{"formula": "NaAlTe2", "sg": "P3m1", "xc": "DFT-PBEsol", "volume [Å³ per atom]": 34.3}
{"formula": "ordered Ge0.5Si0.5O2", "sg": "P21", "case": "biaxial ε∥ = -1.6%, (001) plane", "xc": "MACE-MPA-0 (machine-learned potential)", "energy relative to the unstrained cell [meV/atom]": 1.314, "mean in-plane stress, positive in tension [GPa]": -0.851}
{"formula": "ordered In0.5Ga0.5As", "sg": "P3m1", "xc": "DFT-r2SCAN", "lattice constant a [Å]": 4.151, "lattice constant c [Å]": 6.864, "density [g/cm³]": 5.421, "mean distance to the nearest neighbour [Å]": 2.506, "shortest distance from In to its first shell of neighbours [Å]": 2.591, "longest distance from In to its first shell of neighbours [Å]": 2.647}
{"formula": "ordered Ga0.5Al0.5N", "sg": "P3m1", "case": "biaxial ε∥ = +1%, (0001) plane", "xc": "DFT-PBEsol", "static dielectric constant": 9.6}